Rb2Cd2OSe2 in C2/m
functional: hybrid DFT (HSE06)
mean atomic volume: 27.7 A^3/atom

In3Al2PN3As in Pm, monoclinic
functional: DFT (r2SCAN)
remark: doubtful: the cells may differ in a second way, such as a distortion that only some of them made, so their differences needn't come from the stated change
mean atomic volume: 18.1 A^3/atom

CaRuRhC2 in I-4m2, tetragonal
functional: PET-OMAD-S (machine-learned potential)
mean atomic volume: 13.7 A^3/atom

Ca6HfSe6S2 in I4/mmm, tetragonal
functional: DFT (PBEsol)
mean atomic volume: 25.7 A^3/atom

Sr4RhAu in P4/mmm, tetragonal
functional: DFT (PBEsol)
mean atomic volume: 33.0 A^3/atom

Sc3AsTe in P21/m, monoclinic
functional: DFT (r2SCAN)
mean atomic volume: 22.7 A^3/atom

Sm2BiO2 in I4/mmm, tetragonal
functional: SevenNet-0 (machine-learned potential)
mean atomic volume: 22.0 A^3/atom

NbPt2Se2STe3 in Cm, monoclinic
functional: rev-vdW-DF2
mean atomic volume: 24.1 A^3/atom